Calculations on WRb2Se4 (space group Pnma, No. 62) with HSE06, with r2SCAN's spin-orbit correction yield a computed bandgap of the photodiode absorber of 1.97 eV.
With HSE06, with r2SCAN's spin-orbit correction, we obtain for Zn2HgTe3 (space group Cc, No. 9) a computed bandgap of the photodiode absorber of 1.18 eV.